Computed values

1. BaSrTe2 (R-3m, rhombohedral), point defect Cu_i^{×}, 28 atoms per supercell: WC calculated widest gap near the Fermi level 1.837 eV, calculated gap between filled and empty levels 0.000 eV
2. MgAuCuO4 (Imma, orthorhombic), point defect Na_Mg, 1 out of 4: hybrid DFT (HSE06) calculated widest gap near the Fermi level 1.810 eV, calculated gap between filled and empty levels 0.000 eV